First-principles data

With LDA + Kubo-Greenwood on PBEsol geometries, we obtain for gallium atoms randomly occupying silicon lattice sites in NiSi (space group Pnma) (c = 12.0/100 per lattice site, or 24% relative to Si sites only, static ions, directional average) (remark: the extrapolation to zero broadening is over 20% unsure; a cell changed shape, which a film might not allow) a residual electrical resistivity of 12.3 μΩ·cm and a residual resistivity per unit defect concentration of 1.0 μΩ cm per % of sites.
Calculations on amorphous Ir₆₀Ta₁₅N₂₅ (a-Ir₆₀Ta₁₅N₂₅) (static configuration from a melt quench) with LDA + Kubo-Greenwood on PBEsol geometries (remark: the same calculation in r2SCAN missed its lab check on glasses; its elements have begun to separate, so it may depend on the cell's size; a learned potential made the glass) yield a ρ0 of 171 μΩ·cm.
Calculations on randomly placed W atoms on Zr sites in ZrN (space group Fm-3m) (12.0 per 100 lattice sites, or 24% of the Zr sites, atoms at rest, averaged over directions) with LDA + Kubo-Greenwood on PBEsol geometries yield a residual electrical resistivity of 97.9 μΩ·cm and a residual resistivity per unit defect concentration of 8.1 μΩ cm per % of sites.
With r2SCAN + Kubo-Greenwood on PBEsol geometries, we obtain for carbon atoms randomly occupying silicon lattice sites in Si₂Zr (space group Cmcm) (c = 5.9/100 per lattice site, or 9% relative to Si sites only, static ions, directional average) (remark: over 15% unsure, as the sampled cells differ) a residual electrical resistivity of 100 μΩ·cm and a residual resistivity per unit defect concentration of 17 μΩ cm per % of sites.
With r2SCAN + Kubo-Greenwood on PBEsol geometries, we obtain for randomly located silicon vacancy defects (V_Si) in SiTi (space group Pnma) (6.2 per 100 lattice sites, i.e. 12% of the Si sublattice, ferromagnetic initialization, static lattice, directionally averaged, two-current model) (remark: spin mixing could raise it; may be somewhat high, as the method gives the perfect crystal a resistivity too; the host has few or slow carriers, so it may be off severalfold; this functional tends to overestimate metals' moments; relaxed without spin) a residual electrical resistivity of 158 μΩ·cm and a residual resistivity per unit defect concentration of 25 μΩ cm per % of sites.
With PBEsol + Kubo-Greenwood, we obtain for magnesium atoms randomly occupying aluminum lattice sites in AlRh (space group Pm-3m) (c = 6.1/100 per lattice site, or 12% relative to Al sites only, static ions, directional average) (remark: over 15% unsure, as the sampled cells differ; the extrapolation to zero broadening is over 20% unsure; the cells have too few levels near the Fermi level for a sure extrapolation; may be somewhat high, as the method gives the perfect crystal a resistivity too) a residual electrical resistivity of 4.6 μΩ·cm and a residual resistivity per unit defect concentration of 0.75 μΩ cm per % of sites.
With r2SCAN + Kubo-Greenwood on PBEsol geometries, we obtain for amorphous Ru₇₂Si₁₈N₁₀ (a-Ru₇₂Si₁₈N₁₀) (static configuration from a melt quench) (remark: this method missed its lab check on glasses; quenched so fast that a real film may be bonded otherwise; a learned potential made the glass) a ρ0 of 141 μΩ·cm.
Calculations on randomly placed Pd atoms on Ru sites in Ru (space group P63/mmc) (12.0 per 100 lattice sites, atoms at rest, averaged over directions) with PBEsol + Kubo-Greenwood yield a residual electrical resistivity of 23.6 μΩ·cm and a residual resistivity per unit defect concentration of 2.0 μΩ cm per % of sites.